DFT results

| Compound | Symmetry | Theory | Electronic DOS in a window of about ±0.4 eV centered on the Fermi energy [states/eV per atom] |
|---|---|---|---|
| SrLaO4 | Cm | DFT-PBEsol | 0.929 |